Within BEEF-vdW, FeRh4ZnPb2 [#123] is found to have a density of states within about 0.4 eV of the Fermi level of 0.625 states/eV per atom, a spin polarisation near the Fermi level of -48.49 % and a largest spin moment on one atom of 3.087 μB.

Within PBEsol, Fe substituting for Cu (next to 3 Ca and 6 Mg) in CaMgCu [P31m] (1 in 18) is found to have a density of states within about 0.4 eV of the Fermi level of 0.639 states/eV per atom, a spin polarisation near the Fermi level of -5.70 %, a net spin moment of the cell of 1.644 μB and a largest spin moment on one atom of 2.245 μB.

Within optB88-vdW, La2Pd3AuSb4 [#21] is found to have a density of states within about 0.4 eV of the Fermi level of 0.398 states/eV per atom.

Within optB88-vdW, cubic Laves phase CaRh2 is found to have a density of states within about 0.4 eV of the Fermi level of 1.101 states/eV per atom.

Sn_Cu⁰ (site 2 of 6) in NiCu11Sn4 [#25] (32-atom supercell) was studied in HSE06, where its density of states within about 0.4 eV of the Fermi level equals 0.207 states/eV per atom.

A neutral Pd vacancy in SrZrPd2 [P4/mmm] (32-atom cell) was studied in r2SCAN, where its density of states within about 0.4 eV of the Fermi level equals 0.608 states/eV per atom.

ZrAuCu4 [#216] was studied in r2SCAN, where its density of states within about 0.4 eV of the Fermi level equals 0.430 states/eV per atom.

Within PBEsol, Mg5Pt20Zn13Sn2 [#1] (widely separated impurity pair) is found to have a density of states within about 0.4 eV of the Fermi level of 0.227 states/eV per atom.